DFT results

Fe-Pd-Au compound FePd2Au in #123, neutral gold vacancy (VAu) by DFT-r2SCAN -> total magnetic moment difference (cell with one vacancy minus perfect cell) 0.36 μ_B
GaSiS in #166, neutral sulfur vacancy (VS) by DFT-HSE06 -> total magnetic moment difference (cell with one vacancy minus perfect cell) 0.00 μ_B
copper gallium aluminum selenide (Cu2GaAlSe4) in #17, neutral selenium vacancy (VSe) by DFT-r2SCAN -> total magnetic moment difference (cell with one vacancy minus perfect cell) 0.00 μ_B
zinc zirconium nitride (ZnZr6N3) in #11, neutral nitrogen vacancy (VN) by DFT-r2SCAN -> total magnetic moment difference (cell with one vacancy minus perfect cell) 0.00 μ_B